We ran DFT (r2SCAN) on Th3Ni3Sb4 in I-43d and found that its ρ_calc is 10.15 g cm⁻³, its decomposition energy ΔEd (compound minus competing phases) is -184 meV per atom and its energy of cohesion is 5.20 eV/atom.
We ran DFT-PBE on CaBe2Si2 in I4/mmm (no spin) and found that its ρ_calc is 2.52 g cm⁻³, its energy of cohesion is 3.93 eV/atom and its D(EF) is 0.21 per eV per atom.
We ran DFT (r2SCAN) on RbPt4P in C2/m (no spin) and found that its ρ_calc is 11.69 g cm⁻³, its energy of cohesion is 4.81 eV/atom and its D(EF) is 0.412 per eV per atom.
When Ca2MnO6Os in P21/m is calculated with DFT (r2SCAN), the formation enthalpy is -2.32 eV/atom.